Calculated properties

| compound | space group | system | theory | result |
|---|---|---|---|---|
| trigonal In2 La1 Pd2 Sc1 | P-3m1, #164 | - | r2SCAN | theoretical density 7.732 g/cm^3; nearest-neighbor distance averaged over all atoms 2.890 Å; lattice constant a 4.707 Å; lattice parameter c 7.012 Å; average bond length from In to its 10 closest atoms 3.051 Å |
| orthorhombic Nb1 Ta1 Ti2 | Pmm2, #25 | m/n superlattice, m = 1, n = 1 | r2SCAN | theoretical density 8.721 g/cm^3; nearest-neighbor distance averaged over all atoms 2.809 Å; lattice constant a 3.349 Å; lattice parameter b 4.471 Å; lattice parameter c 9.401 Å; average bond length from Nb to its 8 closest atoms 2.854 Å |
| tetragonal Cr1 Fe1 Ge1 Si1 | P4/nmm, #129 | m/n superlattice, m = 1, n = 1 | PBEsol | theoretical density 7.441 g/cm^3; nearest-neighbor distance averaged over all atoms 2.439 Å; lattice constant a 4.028 Å; lattice parameter c 5.736 Å; average bond length from Si to its 8 closest atoms 2.435 Å; average bond length from Ge to its 8 closest atoms 2.511 Å |
| Ba2CaMgPb2 | Pmc21 | 1 + 1 superlattice | r2SCAN | theoretical density 5.756 g/cm^3; nearest-neighbor distance averaged over all atoms 3.316 Å; lattice constant a 5.200 Å; lattice parameter b 9.533 Å; lattice parameter c 8.770 Å; average bond length from Ca to its 4 closest atoms 3.252 Å |